Benchmark for G-phase Sc6Co16Si7

### Lattice constant a
| source | value | notes |
|---|---|---|
| DFT (PBE) | 11.38 Å | calculated |
| measured | 11.438 Å | Mg6Cu16Si7 type |